Calculated properties

| Formula | Space group | Case | Method | Remark | Result |
|---|---|---|---|---|---|
| MoHfN₂ | P6̄m2 | +1.6% [11̄00] uniaxial strain, lateral dimensions fixed | PBEsol | - | ⟨dNN⟩ 2.096 Å; smallest first-neighbour distance of hafnium 2.097 Å; largest Hf–ligand distance in the first coordination shell 2.192 Å |
| Ti₃SrBa₂O₉ | Pmm2 | +1.5% [100]/[001] shear strain | PBE | doubtful: the cells may differ in a second way, such as a distortion that only some of them made, so their differences needn't come from the stated change | ⟨dNN⟩ 2.059 Å; smallest first-neighbour distance of strontium 2.647 Å; largest Sr–ligand distance in the first coordination shell 3.478 Å |
| MoSTe | - | two-dimensional (2D) nanosheet, εxx = +2%, other strain components zero, x ∥ shortest lattice vector | PBE | - | ⟨dNN⟩ 2.534 Å; thickness d from the bottommost to the topmost atom 3.358 Å; smallest first-neighbour distance of molybdenum 2.438 Å; largest Mo–ligand distance in the first coordination shell 2.738 Å |
| Li₃PO₄ | Pnma | -3% biaxial strain parallel to (001), zero out-of-plane strain | PBEsol | - | ⟨dNN⟩ 1.669 Å; smallest first-neighbour distance of oxygen 1.540 Å; largest O–ligand distance in the first coordination shell 1.548 Å |
| Bi₂O₂Se | I4/mmm | +1.5% [100]/[001] shear strain | PBE | - | ⟨dNN⟩ 2.521 Å; smallest first-neighbour distance of selenium 3.287 Å; largest Se–ligand distance in the first coordination shell 3.925 Å |
| V₄TiZrSi₁₂ | P2 | +0.75% [100]/[010] shear strain | r2SCAN | - | ⟨dNN⟩ 2.494 Å; smallest first-neighbour distance of vanadium 2.469 Å; largest V–ligand distance in the first coordination shell 2.768 Å |
| Fe₂W Laves phase | - | at the lattice parameters of TiFe₂ | PBEsol | doubtful | ⟨dNN⟩ 2.422 Å; average distance from the W site to its 16 nearest neighbors 2.752 Å |
| Nb3MoSe8 | Pmm2 | +3% biaxial strain in the (010) plane, other dimensions held | rev-vdW-DF2 | - | ⟨dNN⟩ 2.604 Å; smallest first-neighbour distance of molybdenum 2.577 Å; largest Mo–ligand distance in the first coordination shell 2.586 Å |
| Ti₄CN₃ | C2/m | +2% biaxial strain parallel to (010), zero out-of-plane strain | PBE | - | ⟨dNN⟩ 2.148 Å; smallest first-neighbour distance of titanium 2.145 Å; largest Ti–ligand distance in the first coordination shell 2.206 Å |
| SnCdAu₃ | P3m1 | +2.4% [112̄0]/[0001] shear strain | PBEsol | - | ⟨dNN⟩ 2.767 Å |
| Ga₃InN₄ | Amm2 | -1.5% biaxial strain parallel to (010), zero out-of-plane strain | PBE | - | ⟨dNN⟩ 1.972 Å; smallest first-neighbour distance of nitrogen 1.926 Å; largest N–ligand distance in the first coordination shell 2.120 Å |
| AlIrPtAs | Pmn2₁ | at the lattice parameters of PtNiAlAs | PBE | - | ⟨dNN⟩ 2.481 Å; average distance from the Ir site to its 10 nearest neighbors 2.677 Å |
| GeSb2Te4 | - | sheet | PBEsol | - | ⟨dNN⟩ 2.965 Å; thickness d from the bottommost to the topmost atom 10.75 Å; unit-cell parameter a 4.217 Å; average distance from the Ge site to its 6 nearest neighbors 2.955 Å |
| MnAu₄O₄ | I4̄2m | +1.5% [001] uniaxial strain, lateral dimensions fixed | PBE | - | ⟨dNN⟩ 1.990 Å; smallest first-neighbour distance of oxygen 1.669 Å; largest O–ligand distance in the first coordination shell 1.669 Å |
| Co4HfZrSi4 | C2/m | -3% uniaxial strain along [100], other dimensions held | PBEsol | - | ⟨dNN⟩ 2.319 Å; smallest first-neighbour distance of cobalt 2.191 Å; largest Co–ligand distance in the first coordination shell 2.211 Å |
| double perovskite Pb₂ScSbO₆ | - | -1.5% biaxial strain parallel to (111), zero out-of-plane strain | PBE | doubtful: the cells may differ in a second way, such as a distortion that only some of them made, so their differences needn't come from the stated change | ⟨dNN⟩ 2.159 Å; smallest first-neighbour distance of antimony 1.986 Å; largest Sb–ligand distance in the first coordination shell 1.986 Å |
| ScInZn₃O₆ | R3m | at the lattice parameters of Zn₃InGaO₆ | r2SCAN | - | ⟨dNN⟩ 1.977 Å; average distance from the Sc site to its 6 nearest neighbors 2.161 Å |
| Co4B3 | C2/c | +3% biaxial strain in the (100) plane, other dimensions held | PBE | - | ⟨dNN⟩ 1.999 Å; smallest first-neighbour distance of boron 1.891 Å; largest B–ligand distance in the first coordination shell 2.572 Å |
| MgZn3Se4 | P3m1 | on the lattice of MgZn3S4 | PBE | - | ⟨dNN⟩ 2.374 Å; average distance from the Se site to its 4 nearest neighbors 2.387 Å |
| Al2TaNbO8 | Cm | -3% biaxial strain in the (001) plane, other dimensions held | PBE | - | ⟨dNN⟩ 1.823 Å; smallest first-neighbour distance of aluminum 1.789 Å; largest Al–ligand distance in the first coordination shell 1.903 Å |
| Sn2W2MoS10 | - | sheet | r2SCAN | - | ⟨dNN⟩ 2.438 Å; thickness d from the bottommost to the topmost atom 3.132 Å; unit-cell parameter a 3.319 Å; length of lattice vector b 30.41 Å; average distance from the Sn site to its 6 nearest neighbors 2.635 Å |
| CdBrI | - | two-dimensional (2D) nanosheet, under an in-plane biaxial strain of +1.6% | PBEsol | - | ⟨dNN⟩ 2.869 Å; thickness d from the bottommost to the topmost atom 3.193 Å; smallest first-neighbour distance of iodine 2.959 Å; largest I–ligand distance in the first coordination shell 2.959 Å |
| BaFCl | P4/nmm | at the lattice parameters of PbFCl | r2SCAN | - | ⟨dNN⟩ 2.742 Å; average distance from the Ba site to its 4 nearest neighbors 2.564 Å |
| Co₂Mo | Fd3̄m | at the lattice parameters of TiCo₂ | PBE | - | ⟨dNN⟩ 2.491 Å; average distance from the Mo site to its 16 nearest neighbors 2.793 Å |